Within RPBE//r²SCAN+rVV10, the reaction O-Mn(EtCp)* + NH3 → O-Mn(NH2)* + EtCpH (co-reactant's ligand exchange; following O-H* + Mn(EtCp)2 → O-Mn(EtCp)* + EtCpH; the grafted Mn is bonded to one O and one OH of the surface) on α-cristobalite SiO2(101) with 4.9 single Si-OH groups per nm² (1.63 nm² slab cell) (remark: not checked against measurements) is found to have an adsorption energy prior to reaction, negative for binding of -0.35 eV and a ΔE_rxn from the separated reactants to the separated products, at the most favourable site found of 0.18 eV.